Computed values

When the etch step NF3(g) → F (on 1 Zn) + F (on 2 Zn) + NF (on 1 O), with the surface's Zn-O formed, and Zn-O parted (NF3 breaking its N-F bond) on wurtzite-phase ZnO (10-10) surface without adsorbates (1.34 nm² cell) is calculated with r²SCAN+rVV10 (remark: not checked against measurements; a lower path may exist), the activation energy from the adsorbed state is 0.34 eV, the transition-state energy minus the sum of the isolated reactant energies is -0.08 eV, the back-reaction barrier is 2.89 eV and the overall energy barrier (largest rise from any state to a later one) is 0.34 eV.

We ran r²SCAN ΔSCF on r²SCAN+rVV10 geometries on an O atom (in CHO2; bonded to C; accepting an H bond from O) of reacted HCOOH (split into CHO2 (on Ga) and H (on O)) on hydroxylated β-Ga2O3(010), with 5.8 terminal OH and 5.8 bridging OH per nm² (coverage 0.73 per nm²) (remark: its lab check passed, but had no case like this; other products may be lower) and found that its O 1s core-level binding energy (CLBE, from the surface's pre-adsorption vacuum level, aligned to one measured peak) is 537.15 eV, its EB(O 1s) − EB(substrate O 1s) is 1.41 eV, its initial-state term of ΔEB(O 1s) relative to the substrate line is 0.33 eV and its core-hole screening contribution to the O 1s BE shift relative to the substrate signal is 1.08 eV.

When a H-for-C substitution in β-silicon carbide (neutral, 1 unpaired electron, H relaxed off the site) is calculated with r²SCAN + T-matrix (remark: not checked against measurements; leaves out scattering by the defect's spin or reorientation), the lowest resonant phonon-scattering frequency, sharp or broad, from the scattering phase shifts is 5.0 THz.

We ran HSE06//r²SCAN+rVV10 on the removal of one surface atom as GeCl(g) on partially Cl-substituted Ge(100)-(2×1) with one OH and one H per dimer and all OH on the same side of the row, 0.8 OH nm⁻² exchanged for Cl (1.28 nm² cell) (remark: not checked against measurements; an upper bound) and found that its energy required for removal at the least strongly held site found, any ligands being taken from the surface is 4.80 eV.